DFT results

According to r2SCAN, cubic struvite analogue CsMgAsO$_{4}$·6H$_{2}$O has an average Bader charge of Cs of 0.92 e, an average Bader charge of Mg of 1.79 e, an average Bader charge of H of 0.64 e, an average Bader charge of As of 2.80 e and an average Bader charge of O of -1.32 e.
At the r2SCAN level, tetragonal HfNbMo [#107] shows an electric field gradient V$_{zz}$ at Hf of -8.92 ×10²¹ V/m², a (V$_{xx}$ − V$_{yy}$)/V$_{zz}$ at the Hf site of 0.00, a magnitude of e²qQ/h at the Hf site of 727 MHz, a highest Hf NQR frequency of 156 MHz, an electric field gradient V$_{zz}$ at Nb of 3.38 ×10²¹ V/m² and a (V$_{xx}$ − V$_{yy}$)/V$_{zz}$ at the Nb site of 0.00.
At the HSE06 level, K2GaAlSe4 [I-4] shows a calculated bandgap of 3.22 eV.
According to r2SCAN, tetragonal Ti$_{4}$WZn$_{3}$ [#123] has a net magnetization of 0.00 μB/atom.
According to r2SCAN, orthorhombic ordered In$_{0.1875}$Ga$_{0.8125}$ [#25] has an avg. Bader vol. (In) of 22.9 Å³ and an avg. Bader vol. (Ga) of 19.2 Å³.
At the r2SCAN level, tetragonal AgCuVO$_{4}$ [#82] shows a conduction-band effective mass of 2.00 m_e.
According to r2SCAN, monoclinic Rh$_{6}$Ir$_{2}$Zn [#12] has an avg. Bader vol. (Rh) of 13.8 Å³, an avg. Bader vol. (Ir) of 15.8 Å³ and an avg. Bader vol. (Zn) of 10.0 Å³.
According to r2SCAN, hexagonal Ta$_{2}$NbAlB$_{8}$ [#191] has a width of the hyperbolic frequency range of 0.00 eV and an average interband contribution to Im(ε) in the 800–2500 nm range of 39.
At the r2SCAN level, orthorhombic Ra$_{3}$Al$_{2}$Ge$_{2}$ [#71] shows a ρλ product along the least favorable axis of 502 ×10⁻¹⁶ Ω m².
At the r2SCAN level, Sr2InGaS5 [Cmc21] shows a 3p orbital population per S atom (occupied states) of 5.0 and a centre of gravity of the occupied S 3p states with respect to the top of the valence band of -1.64 eV.
At the r²SCAN+rVV10 level, monoclinic C$_{8}$H$_{18}$N$_{3}$S$_{3}$V [#4] shows a hole effective mass along a of 1.9 m_e, a b-axis hole mass m$_{h}$,b of 17 m_e and a hole eff. mass (c direction) of 29 m_e.
At the r2SCAN level, 2H-NaTaS$_{2}$ shows a cohesive energy with SOC of 4.98 eV/atom.
At the r²SCAN+U level, monoclinic ZnFeAs$_{2}$O$_{7}$ [#14] shows a shortest As–O distance of 1.65 Å, a shortest Fe–O distance of 1.97 Å and a shortest Zn–O distance of 2.03 Å.
At the r2SCAN level, Hf4C2N [C2/m] shows a Re(ε) at 633 nm of 2.3 and an imaginary permittivity ε″ at 633 nm of 12.
At the r2SCAN level, rhombohedral In$_{6}$PuO$_{12}$ [#148] shows a volume of 12.7 Å^3/atom.
At the r2SCAN level, Y4IrAl [F-43m] shows an electric field gradient V$_{zz}$ at Al of 1.29 ×10²¹ V/m², a (V$_{xx}$ − V$_{yy}$)/V$_{zz}$ at the Al site of 0.00, a magnitude of e²qQ/h at the Al site of 4.59 MHz and a highest Al NQR frequency of 1.38 MHz.
According to r²SCAN+U+rVV10, orthorhombic Cs$_{2}$CoBr$_{4}$Cl$_{2}$ [#71] has a DOS(E$_{F}$) of 0.32 per eV per atom.
At the r²SCAN+rVV10 level, monoclinic C$_{22}$H$_{34}$Cu$_{2}$I$_{2}$O$_{4}$S$_{4}$ [#12] shows an E(VB) − E(VB−1) of 0.13 eV.
At the r2SCAN level, tetragonal Y$_{4}$ScCu$_{5}$ [#123] shows a DOS(E$_{F}$) of 0.55 per eV per atom.
According to r2SCAN, Y3Au2Ga [P4/mmm] has an elastic tensor component C$_{11}$ of 124 GPa, an elastic tensor component C$_{12}$ of 62.8 GPa, an elastic tensor component C$_{13}$ of 65.7 GPa, an elastic tensor component C$_{33}$ of 126 GPa, an elastic tensor component C$_{44}$ of 40.2 GPa and an elastic tensor component C$_{66}$ of 43.0 GPa.
At the r²SCAN+rVV10 level, tetragonal Rb$_{2}$GeBr$_{2}$F$_{4}$ [#139] shows an electron mass m* in the basal (ab) plane of 0.97 m_e and an effective electron mass in the c direction of 0.36 m_e.
According to r2SCAN, cubic YAg$_{4}$In [#216] has a DOS(E$_{F}$) of 0.063 per eV per atom.
At the r2SCAN level, rhombohedral SrMg$_{2}$Ag$_{9}$ [#166] shows a Re(ε) at 633 nm of -17 and an imaginary permittivity ε″ at 633 nm of 5.1.
According to r2SCAN, cubic NaEuCoH$_{6}$ [#216] has a calculated bandgap of 0.00 eV.